Si₃N₄, N primary knock-on atom (PKA), β-Si3N4 structure, off the threefold axes, bonded to 3 Si, 182-atom cell at 0 K, kicked about 3° off the line of one of its bonds, towards that neighbour, 3° from pointing at a bonded neighbour, 90° from the c axis, on a line that passes 0.1 Å from the Si atom 1.7 Å ahead, one trajectory after a recoil of 46.9 eV / HSE06 on r2SCAN geometries (remark: not checked against measurements) / potential energy over the perfect crystal's (at the trajectory's highest frame) 35.47 eV
Si [Fd3̄m, cubic], Si primary knock-on atom (PKA), bonded to 4 Si, 144-atom cell at 0 K, kicked about 3° off [110], 37° from pointing at a bonded neighbour, on a line that passes 0.2 Å from the Si atom 3.8 Å ahead, one trajectory after a recoil of 14.3 eV / RPBE on r2SCAN geometries (remark: not checked against measurements) / potential energy over the perfect crystal's (at the trajectory's highest frame) 11.12 eV